Computed values

gaseous SnMe(OMe), name: methoxo(methyl)tin; ωB97M-V//ωB97X-D3(BJ); Sn 5p share of the orbital emptied by vertical ionization: 33 %; C 2p share of the orbital emptied by vertical ionization: 23 %; Sn 5s share of the orbital emptied by vertical ionization: 21 %; O 2p share of the orbital emptied by vertical ionization: 13 %; root-mean-square radius of the orbital emptied by vertical ionization: 1.9 Å
gaseous SnH(CF3), name: hydrido(trifluoromethyl)tin; ωB97M-V//ωB97X-D3(BJ); Sn 5p share of the orbital emptied by vertical ionization: 46 %; Sn 5s share of the orbital emptied by vertical ionization: 20 %; F 2p share of the orbital emptied by vertical ionization: 10 %; H 1s share of the orbital emptied by vertical ionization: 9 %; C 2p share of the orbital emptied by vertical ionization: 7 %; share of the orbital emptied by vertical ionization that lies outside the free atoms' occupied shells: 4 %
gaseous SnMe(NH2), name: amido(methyl)tin; ωB97M-V//ωB97X-D3(BJ); Sn 5p share of the orbital emptied by vertical ionization: 39 %; C 2p share of the orbital emptied by vertical ionization: 25 %; Sn 5s share of the orbital emptied by vertical ionization: 24 %; H 1s share of the orbital emptied by vertical ionization: 5 %; root-mean-square radius of the orbital emptied by vertical ionization: 1.9 Å